DFT results

compound, space group, system, theory, remark, reduction of the lattice thermal conductivity at 300 K [%], added thermal resistivity at 300 K [m K/kW]
wurtzite BeO, "P6₃mc, No. 186", "Hᵢ, defects of charge -1 at 1×10²⁰ cm⁻³, no scattering by free electrons or holes, mean over crystal directions", HSE06 (partly with r2SCAN force constants) + T-matrix and Boltzmann transport, the same calculation in r2SCAN missed its lab check on dopants that give free carriers; the defect's scattering is probably a little low, 46, 2.2